Calculated properties

r2SCAN predicts that intermetallic CuAg5 [C2/m, monoclinic] has a shear modulus μ of 30 GPa and a Young's modulus of 82 GPa.
r2SCAN predicts that YNi2Zn3 [P6/mmm] has a total magnetic moment per atom of 0.00 μB/atom.
r2SCAN gives Ni3SbAs [Pnma, orthorhombic] a shear modulus μ of 44 GPa and a Young's modulus of 118 GPa.
r2SCAN predicts that Na4NiGe4O6 [F-43m] has a formation enthalpy of -1.44 eV atom⁻¹.
r2SCAN gives K2OsO4 [I4/mmm] an atomic volume of 14.3 Å³/atom.
r2SCAN+rVV10 predicts that cerium thorium oxide (CeThO4) [P-3m1, trigonal] has a formation enthalpy of -3.95 eV atom⁻¹.
r2SCAN predicts that NaGeB3 [R-3m, rhombohedral] has an optical dielectric constant calculated with r2SCAN of 7.13.
Measurements on UO2(SO4) (phase not stated) find a density of 5.24 g/cm³. r2SCAN+rVV10 predicts that uranyl sulphate (UO2(SO4)) [P21/c, monoclinic] has a mass per unit volume of 5.13 g/cm³, a decomposition energy ΔEd (compound minus competing phases) of -74 meV/atom and a cohesive energy Ec of 5.65 eV atom⁻¹.
RPBE gives the (001) surface of Tc5Ge2As5 [P-4n2, tetragonal] a hydrogen adsorption energy calculated with the RPBE functional of -0.31 eV, a *OH adsorption energy ΔE from RPBE of -0.49 eV and a RPBE adsorption energy difference ΔE_H − ΔE_OH of 0.18 eV.
r2SCAN predicts that the (103) surface of intermetallic TiFeCo2 [P4/mmm, tetragonal] has a specific surface energy of 2.56 J/m².
r2SCAN gives ThCN [C2/m, monoclinic] a mass per unit volume of 8.42 g/cm³, a decomposition energy ΔEd (compound minus competing phases) of 32 meV/atom and a cohesive energy Ec of 7.24 eV atom⁻¹.
r2SCAN predicts that Hf3Os2Bi2 [I4/mmm] has a mass per unit volume of 14.17 g/cm³, a decomposition energy ΔEd (compound minus competing phases) of 35 meV/atom, a cohesive energy Ec of 6.20 eV atom⁻¹ and a density of states at the Fermi energy of 0.26 per eV per atom.
r2SCAN+rVV10 gives Hg3Te2Cl2 [I213] a formation enthalpy of -0.55 eV atom⁻¹.
r2SCAN gives intermetallic YSc2 [P6/mmm, hexagonal] a calculated band-gap energy of 0.00 eV.
r2SCAN predicts that Sc3SiB6 [Imma] has an atomic volume of 10.9 Å³/atom.
r2SCAN predicts that the (001) surface of lead technetium oxide (Pb8Tc2O11) [P4/nnc, tetragonal] (on: cation) has an energy change upon CO adsorption on a metal or metalloid ion of -1.74 eV.